Formula  Space group  Case  Functional  Remark  Result
Sr2FeO2F2  I4/mmm  -3.6% uniaxial strain along [110]  GGA-PBEsol  -  N(E) within ~0.2 eV of EF 0.329 states/eV per atom; spin polarization near EF -60.32 %; max. atomic spin moment ms 2.378 μB
In4PAsSb2  Amm2  -  AM05  -  volume 31.3 Å^3/atom
Mn3Pt2  P4/mmm  +2% uniaxial strain along [100]  GGA-PBEsol  not the ground state; doubtful  lattice constant c 16.96 Å; ρ 13.43 g cm⁻³; avg. NN distance rNN 2.609 Å; shortest Pt–neighbor distance in the first coordination shell 2.647 Å; largest Pt–ligand distance in the first coordination shell 2.869 Å; average strain perpendicular to the loading direction -0.578 %
CsAg2Br3  Immm  -  MS1  -  volume 33.5 Å^3/atom